Simulation summary

GeAsSe (No. 52), substitutional B on the Se site / r²SCAN+rVV10 / nearest-neighbor B-Ge distance (charge state -2) 2.02 Å / distance of the B atom from the lattice site, charge -2 0.97 Å / nearest-neighbor B-Ge distance (charge state -3) 2.11 Å / distance of the B atom from the lattice site, charge -3 0.80 Å
Ge4Se3S (P-1), B on S's site, an ordered alloy / DD-RSH-CAM / nearest-neighbor B-Ge distance (charge state +1) 2.02 Å / distance of the B atom from the lattice site, charge +1 1.15 Å / nearest-neighbor B-Ge distance (charge state -1) 2.11 Å / distance of the B atom from the lattice site, charge -1 0.23 Å / nearest-neighbor B-Ge distance (charge state -2) 2.11 Å / distance of the B atom from the lattice site, charge -2 0.21 Å